{"formula": "LiCuFe2S4", "sg": "Pc", "xc": "DFT (r2SCAN)", "maximum on-site magnetic moment [μ_B]": 3.40, "saturation magnetisation μ_0M_s [T]": 0.00, "ferromagnetic stabilization energy relative to the lowest competing magnetic order [meV per magnetic atom]": -471.6}
{"formula": "AgAuS2", "sg": "No. 131", "xc": "hybrid DFT (HSE06)", "calculated direct gap E_g^dir [eV]": 0.93, "D_calc [g/cm3]": 6.90}
{"formula": "chalcopyrite magnesium silicon diphosphide", "xc": "DD-RSH-CAM", "calculated minimum direct energy gap less the fundamental gap with the dielectric-dependent range-separated hybrid DD-RSH-CAM [eV]": 0.00}
{"formula": "Hf6Pd7Al16", "sg": "No. 225", "xc": "DFT (r2SCAN)", "ΔH_f [eV per atom]": -0.75}
{"formula": "BaSrFe2O6", "sg": "No. 166", "xc": "DFT (r2SCAN)", "ΔH_f [eV per atom]": -2.26}
{"formula": "Na3Ag2Cu(CN)6", "sg": "No. 12", "xc": "r²SCAN, on the structure from r²SCAN, of the electrons alone, at long wavelengths", "r2SCAN refractive index": 1.725, "r²SCAN-calculated refractive index anisotropy Δn": 0.109}
{"formula": "Ag2ZnSiO4", "sg": "No. 7", "xc": "DFT-PBE", "calculated direct gap E_g^dir [eV]": 0.68}
{"formula": "Ti7Rh", "sg": "No. 12", "xc": "DFT-PBE", "magnetization M [Bohr magnetons per atom]": 0.00}